DFT results

DFT-PBEsol gives cubic boron monoarsenide (uniaxially strained by +1% along [001]) a mean lattice thermal conductivity at 300 K of 1184 W/(m K), a lattice thermal conductivity across the c axis at 300 K of 1185 W/(m K), a lattice thermal conductivity along the c axis at 300 K of 1183 W/(m K) and a mean lattice thermal conductivity at 300 K with a single isotope of each element of 1362 W/(m K). Measurements on BAs (zincblende, F-43m) find a thermal conductivity of 1000 W/(m K) (single crystal, grown by chemical vapor transport). Measurements on unstrained BAs (cubic, F-43m) find a thermal conductivity of 1300 W/(m K). Measurements on unstrained BAs (zincblende, F-43m) find a thermal conductivity of 1300 W/(m K) (single crystal, 298 K). DFT-HSE06 predicts that VWSi₂C₄ (P3m1, no. 156) has a calculated band gap of 0.00 eV.